Simulation summary

Within HSE06, Bi at the Al position in sapphire (Al2O3) (charge +1, spin 1/2, about C3 symmetry, nucleus: Bi with 6 O at 2.08 to 2.22 Å, part of the defect and with the most spin) (remark: the isotropic part lacks core polarization) is found to have a ²⁰⁹Bi hyperfine coupling, principal component smallest in absolute value of 30444 MHz, a ²⁰⁹Bi hyperfine tensor eigenvalue middle in magnitude of 30444 MHz and a largest-magnitude principal value of the ²⁰⁹Bi hyperfine tensor of 30561 MHz.